DFT results

1. MgPd2Pt4 (C2/m): DFT (r2SCAN) spectral reflectance R(λ) at 450 nm 66 %, spectral reflectance R(λ) at 550 nm 69 %, spectral reflectance R(λ) at 633 nm 72 %, spectral reflectance R(λ) at 650 nm 72 %
2. SmRu₂Ge₂ (#139): DFT (r2SCAN) spectral reflectance R(λ) at 450 nm 40 %, spectral reflectance R(λ) at 550 nm 45 %, spectral reflectance R(λ) at 633 nm 48 %, spectral reflectance R(λ) at 650 nm 48 %
3. Sc5FeCu4 (P4/mmm): DFT (r2SCAN) spectral reflectance R(λ) at 450 nm 33 %, spectral reflectance R(λ) at 550 nm 38 %, spectral reflectance R(λ) at 633 nm 44 %, spectral reflectance R(λ) at 650 nm 46 %
4. Sc₃Ag₂In (#123): DFT (r2SCAN) spectral reflectance R(λ) at 450 nm 40 %, spectral reflectance R(λ) at 550 nm 45 %, spectral reflectance R(λ) at 633 nm 50 %, spectral reflectance R(λ) at 650 nm 51 %
5. VFe₂Rh (#123): DFT (r2SCAN) spectral reflectance R(λ) at 450 nm 64 %, spectral reflectance R(λ) at 550 nm 66 %, spectral reflectance R(λ) at 633 nm 64 %, spectral reflectance R(λ) at 650 nm 63 %
6. Mg₄Pd₂Sn₃ (#12): DFT (r2SCAN) spectral reflectance R(λ) at 450 nm 59 %, spectral reflectance R(λ) at 550 nm 58 %, spectral reflectance R(λ) at 633 nm 61 %, spectral reflectance R(λ) at 650 nm 62 %
7. AgAuIn (#129): DFT (r2SCAN) spectral reflectance R(λ) at 450 nm 67 %, spectral reflectance R(λ) at 550 nm 69 %, spectral reflectance R(λ) at 633 nm 78 %, spectral reflectance R(λ) at 650 nm 80 %
8. Sc₅PtCu₄ (#123): DFT (r2SCAN) spectral reflectance R(λ) at 450 nm 27 %, spectral reflectance R(λ) at 550 nm 39 %, spectral reflectance R(λ) at 633 nm 53 %, spectral reflectance R(λ) at 650 nm 55 %